DFT results

DFT (r2SCAN) predicts that Sc₃AgN in Imma has a net moment of 0.00 μB/atom.

DFT (r2SCAN) gives LaNiRhGa₂ in P4/nmm a volume of 17.9 Å³/atom.

DFT (r2SCAN) predicts that Ba(C2H2O4)(C2O4)·2H2O in C2/c has a shear modulus of 17 GPa and a Young's modulus of 42 GPa.

DFT (r2SCAN) predicts that CrB-type VB (111) in Cmcm has a work function of 4.65 eV.

DFT (r2SCAN) gives YIrCd₂ (001) in Cmcm a surface energy of 0.94 J/m2.

r2SCAN+rVV10 gives SrZnGe₂ in Cmcm an energy of formation of -0.45 eV/atom.

hybrid DFT (HSE06) gives NaErP₂S₆ in P3̄1c (remark: 4f levels left out) a computed least direct gap of 3.67 eV and a computed band gap with spin-orbit coupling of 3.60 eV.

DFT (r2SCAN) predicts that La3Pd3Au2 in P-62m has a volume of 23.6 Å³/atom.